## the reaction Co(acac)3* → Co(CH3C(O)CHC(CH2)O)(acac)2* + H* on Co(0001), acac: acetylacetonate
harmonic transition-state theory on RPBE//rev-vdW-DF2 results
remark: close to its periodic image, so may depend on the cell's size; the barrier may be far too high, as the path may not begin at the reactant's lowest pose; it probably has a faster way to split
log₁₀(k_−1/s⁻¹), reverse step, per site with θ = 1 for each reacting adsorbate, T = 300 °C: 4.3
log₁₀ of the surface reaction probability per collision from the gas phase at 300 °C: -31.9

## cassiterite (tin dioxide), point defect $\mathrm{Cr_{Sn}}$, neutral charge state, spin moment 2 μ$_B$, defect density 1×10²⁰ cm⁻³, orientationally averaged
HSE06 (partly with r2SCAN force constants) + T-matrix and Boltzmann transport results
remark: the same calculation in r2SCAN missed its lab check; leaves out scattering by the defect's spin or reorientation
lattice thermal conductivity κ$_L$ at 300 K in the mass-only approximation for defect scattering: 43.0 W/m-K
phonon thermal conductivity at 300 K with defect-induced force-constant changes but no mass difference: 41.9 W/m-K

## GaSb [F-43m], in shear on (111) along [1-10], other stresses relaxed
r2SCAN results
remark: not checked against measurements
shear strain (engineering) at peak stress: 28 %

## hydroxylated monoclinic HfO$_2$(001) slab carrying 7.6 bridging OH groups per square nanometer, band of the Hf-Cl stretch of Cl bonded to Hf (mixed with the Hf-O stretch of OH bonded to two Hf; one mode per cell) at the reacting site before the step O-H* + (O)2HfCl2* → (O)3HfCl* + HCl (earlier: HfCl4 binds at O-H and loses Cl as HCl, then the grafted group loses Cl as HCl to another O-H; one surface proton had also moved), 1.1 nm² per periodic cell
r2SCAN+rVV10 results
remark: such values missed their lab check in r2SCAN+rVV10; less sure, as it couples to atoms that were held
ω$_{harm}$: 369 cm⁻¹
harmonic freq. (deuterated, H → D): 372 cm⁻¹

## wurtzite AlN [P63mc], Ag on Al's site, charge -1, spin 1/2, about C3v symmetry
r2SCAN on HSE06 geometries results
total spin-up minus spin-down population of the Ag atoms: 0.30 electrons
total spin-up minus spin-down population of the Al atoms: 0.02 electrons
total spin-up minus spin-down population of the N atoms: 0.68 electrons

## low-cristobalite SiO$_2$(101) (single-silanol coverage: 4.9 nm⁻²), band of the rock of CH3 bonded to N (the 3rd highest in wavenumber of 3 such; 3 modes per cell) at the reacting site after the step O-Mo(NMe2)3* → O-MoH(NMe2)2* + MeN=CH2 (earlier: Mo(NMe2)4 binds at O-H and loses NMe2 as HNMe2), 1.6 nm² per periodic cell
r2SCAN+rVV10 results
remark: such values missed their lab check in r2SCAN+rVV10; the product may have lower forms
position of the band's lowest-lying mode in the harmonic approximation: 1059 cm⁻¹
ν̃_harm of the band's highest-wavenumber component: 1084 cm⁻¹

## Si–O bond-breaking reaction between H$_3$PO$_4$ and Si(OH)F$_2$-OH with participation of H$_3$O⁺ under aqueous conditions, explicit solvation by 3 extra waters, 1 molar etchant in preassociated form, associative channel
PBE0-D3(BJ)/SMD//B3LYP-D4 results
remark: this method missed its lab check
G(product complex) − G(separated reactants) at 25 °C: 24.2 kJ/mol

## TiAlN$_2$ [I4$_1$/amd], Bi diffusion by exchange with a vacancy, atomically ordered alloy, impurity substituting for nitrogen and paired with a vacant nitrogen site
PBEsol on r2SCAN geometries results
remark: the same calculation in r2SCAN missed its lab check; diffusion in real samples may be far faster
E$_a$ for diffusion, equilibrium c$_v$, vs. N$_2$: 6.22 eV

## amorphous indium-zinc oxide (1:2 In:Zn), O atom (bonded to 2 In and 2 Zn; 2.48 Å from the defect) at interstitial H (charge -1; as a hydroxyl; nearest metals Zn at 2.2 Å, In at 2.5 Å, Zn at 2.5 Å, Zn at 2.6 Å and Zn at 2.7 Å)
r2SCAN results
remark: such values missed their lab check; a learned potential made the glass; it may ionize in a larger cell; metals trap two of the electrons, and in HSE06 such forms are almost never as stable as charge +1; includes a lasting rearrangement of the glass
NQCC C_Q for ¹⁷O: 2.97 MHz
η (EFG): 0.37

## amorphous oxide with a metal composition of In:Ga:Zn = 3:1:2, Zn atom (bonded to 4 O; 3.46 Å from the defect) at interstitial H (charge -1; as a hydroxyl; nearest metals Ga at 2.3 Å, Zn at 2.5 Å, In at 2.6 Å, In at 2.8 Å and Zn at 2.8 Å)
r2SCAN results
remark: not checked against measurements; a learned potential made the glass; it may ionize in a larger cell; metals trap two of the electrons, and in HSE06 such forms are almost never as stable as charge +1; without the cell's charged background, about 0.2 eV higher per unit of positive charge; with the core hole its sign may differ
initial-state contribution to the Zn 1s binding energy shift from the average over Zn atoms in the defect-free film: 0.32 eV
Zn 1s binding energy shift in the initial-state approximation, relative to the same atom without the defect: -0.10 eV

## cubic scandium oxide [Ia$\bar{3}$], $\mathrm{Ge_{Sc}}$-$\mathrm{v_{Sc}}$, at the energy minimum of the migration path
PBEsol results
remark: a rival form or path lies close; not checked against measurements
ΔV$_{rel}$ (q = -2, E$_F$ = E$_V$): 1.7 Å³
Ω$_{rel}$ for q = -2 with E$_F$ at the conduction-band minimum: -0.3 Å³

## the reaction Al(C2H5)I2* → AlI2* + C2H5* on Al/Cu-terminated θ-CuAl2(101)
harmonic transition-state theory on optB88-vdW//rev-vdW-DF2 results
remark: the same calculation in rev-vdW-DF2 missed its lab check on barriers
log10 k$_f$(200 °C) in s⁻¹: 5.2
log10 k$_f$(300 °C) in s⁻¹: 6.3
log10 k$_f$(400 °C) in s⁻¹: 7.1
log₁₀(k_−1/s⁻¹), reverse step, per site with θ = 1 for each reacting adsorbate, T = 300 °C: 9.1
log₁₀ of the surface reaction probability per collision from the gas phase at 300 °C: 0.0

## otherwise H-covered Si(110), band of the bend of SiH bonded to Ge and two Si (2 modes per cell) at the reacting site after the step B2H6(g) → BH3* + BH3(g) (at two bonded surface atoms (bare Ge and bare Ge)), 1.3 nm² cell
rev-vdW-DF2 results
remark: not checked against measurements; the product may have lower forms
IR intensity per cell with the field normal to the surface: 1.0 km/mol

## bare Ru(0001) surface, band of the W-F stretch of F bonded to W (one mode per cell) at the reacting site after the step WF6 → WF5* + F*, 1.0 nm² per periodic cell
r2SCAN+rVV10 results
remark: not checked against measurements; the product may have lower forms
IR intensity per cell with the field normal to the surface: 54 km/mol

## gas-phase protolysis Ti(N(CH3)2)3Cp + HCOOH → Ti(N(CH3)2)2(HCOO)Cp + HN(CH3)2
transition-state theory with Eckart tunneling on PW6B95-D3(BJ)//ωB97X-D3(BJ) results
remark: the same calculation in ωB97M-V missed its lab check on rates; a lower saddle may exist; overstated, as the saddle lies below the reactants
log10 rate constant (cm3 molecule-1 s-1, 100 °C, high-P limit): -10.0
log10 rate constant (cm3 molecule-1 s-1, 200 °C, high-P limit): -11.2
log10 rate constant (cm3 molecule-1 s-1, 300 °C, high-P limit): -12.1
log10 rate constant (cm3 molecule-1 s-1, 400 °C, high-P limit): -12.7

## the reaction CH3OH* → CH3O* + H* on Mo(110) precovered with 7.1 CO per nm², 1.12 nm² cell
optB88-vdW//rev-vdW-DF2 results
remark: the same calculation in rev-vdW-DF2 missed its lab check on clean surfaces' barriers; the barrier may be too high, as the path starts above the reactants' lowest state
intrinsic activation energy of the surface step, from the adsorbed reactant: 0.56 eV
reverse activation barrier from the separately adsorbed products: 1.64 eV
difference in gas-referenced transition-state energy between the covered and clean surfaces (covered − clean): -0.15 eV